Computed values

crystal & space group & functional & result \\
\hline
monoclinic SrCuZnF$_6$ & C2, No. 5 & r2SCAN & net magnetic moment μ 0.1 μB per atom \\
monoclinic Pd$_5$Pt$_2$Cu$_5$ & C2/m, No. 12 & r2SCAN & total DOS at the Fermi energy calculated with SOC 0.73 per eV per atom \\
monoclinic Na$_2$NpSnO$_6$ & P2$_1$/c, No. 14 & r²SCAN+U & formation enthalpy -2.4 eV atom⁻¹ \\
monoclinic PbSe$_2$O$_5$ & P2$_1$/c, No. 14 & HSE06 & calculated E$_{gap}$ 4.5 eV \\
triclinic C$_{20}$H$_{12}$Br$_2$N$_2$ & P$\bar{1}$, No. 2 & r²SCAN+rVV10 & average volume per atom 11 Å^3/atom \\
tetragonal Ru$_2$AlB$_2$ & I4/mmm, No. 139 & r2SCAN & formation enthalpy -0.4 eV atom⁻¹ \\
monoclinic MgP$_3$O$_9$ & Cc, No. 9 & r2SCAN & bulk elastic modulus 38 GPa \\
orthorhombic Cr$_5$Mn & Cmmm, No. 65 & r2SCAN & stiffness coefficient c$_{11}$ 202 GPa; stiffness coefficient c$_{12}$ -5.3 GPa; stiffness coefficient c$_{13}$ 5.3 GPa; stiffness coefficient c$_{22}$ 193 GPa; stiffness coefficient c$_{23}$ 4.5 GPa; stiffness coefficient c$_{33}$ 246 GPa \\